First-principles data

Formula; System; Theory; Remark; Result
CF4 adsorbate on the (101) surface of α-cristobalite SiO2 with a single silanol coverage of 4.9 per nm²; molecular adsorption, coverage 0.61 nm⁻²; RPBE-D3//r2SCAN+rVV10; the same calculation in r2SCAN+rVV10 missed its lab check; adsorption energy (negative if bound) -0.12 eV
rock salt-type AlN:Zn,Zr (4.17% Zn, 4.17% Zr, relative to all cations); fully relaxed, single Al44Zn2Zr2N48 SQS; r2SCAN+rVV10; this method missed its lab check; relative energy with respect to the wurtzite phase 314.3 meV per formula unit
amorphous InGaZnO4 (cooled at 270 K/ps); "O atom (bonded to 2 In and 2 Zn; 3.03 Å from the defect) at interstitial H (charge -1; as a hydroxyl; nearest metals Ga at 2.5 Å, Ga at 2.6 Å, Zn at 2.6 Å, In at 2.7 Å and Ga at 2.8 Å)"; r2SCAN; "such values missed their lab check; a learned potential made the glass; it may ionize in a larger cell; metals trap two of the electrons, and in HSE06 such forms are almost never as stable as charge +1; includes a lasting rearrangement of the glass"; "¹⁷O C_Q -2.34 MHz; quadrupole asymmetry parameter η 0.40"
MoCl2Br⁺ formation from gaseous MoCl2Br2⁺ by neutral loss of Br; -; ωB97M-V//ωB97X-D3(BJ); not checked against measurements; energy change on dissociation at 0 K 2.84 eV
single K atom on free-standing graphene with a C monovacancy; adatom at its binding site; r2SCAN+rVV10; -; "Bader charge of K 0.90 e; Hirshfeld magnetic moment of K 0.01 μB; net spin magnetization 1 μB; minimum K–C distance 2.79 Å"
amorphous In2O3 (a-In2O3); "O atom (bonded to 4 In; 3.50 Å from the defect) at interstitial H (charge +1; as a hydroxyl; nearest metals In at 2.7 Å, In at 2.7 Å, In at 2.7 Å, In at 2.8 Å and In at 2.9 Å)"; HSE06 on r2SCAN geometries; "such values missed their lab check; a learned potential made the glass"; ¹⁷O C_Q 3.90 MHz
O(2×1)/Mo(110) with threefold-hollow adsorption at θ_O = 0.5; "C atom (bonded to 3 H and O; C-O 1.45 Å; one of 2 alike) of intact adsorbed Hf(OMe)4, θ = 0.89 nm⁻²"; r2SCAN+rVV10; -; "minimum bond distance r_min(C–H) 1.09 Å; longest C–H bond 1.10 Å; vertical offset Δz from the highest non-H atom of the pre-adsorption surface 1.7 Å"
(111) surface of silicon with every outermost atom terminated by a single hydrogen atom; etch step (*Si)GeH2F + HF(g) + H2O(g) → *SiH + GeH2F2(g) + H2O(g) (HF breaking the last Ge-Si back bond, with H2O as the proton's relay), 1.15 nm² surface cell; HSE06-D3(BJ)//r2SCAN+rVV10; its k-points omit Γ, so the gap may be too wide; "calculated energy gap Eg of the thin slab with its surface states prior to the reaction 1.85 eV; E_HOMO − E_vac of the slab before reaction -5.49 eV; slab LUMO energy vs. vacuum before the reaction step -3.63 eV; calculated thin-slab energy gap at the reaction saddle point, taking surface states into account 1.86 eV; calculated Eg (thin slab with surface states, after the step, any gaseous product desorbed) 1.85 eV; highest occupied energy level of the slab relative to vacuum after the reaction step and removal of any gaseous product -5.30 eV"